DFT results

At the GGA-PBE level, Cr4GeS8 in F-43m, No. 216 (remark: doubtful: the run may have ended in a false, metastable or unconverged electronic or spin state) shows a cell volume per atom of 16.2 Å³/atom.

At the SevenNet-l3i5 (machine-learned potential) level, OsFe2Pt in P4/mmm (remark: doubtful: it relaxed to a cell whose proportions differ from the given one's by over 8%) shows a cell volume per atom of 13.4 Å³/atom.

At the PET-MAD-S 1.6+D3(BJ) (machine-learned potential) level, Ga3ScO6 in Cm, No. 8 (at 4 GPa) shows a cell volume per atom of 10.2 Å³/atom.

At the PET-OMAD-S+D3(BJ) (machine-learned potential) level, LiSrHfBiO6 in F-43m, No. 216 shows a cell volume per atom of 13.5 Å³/atom.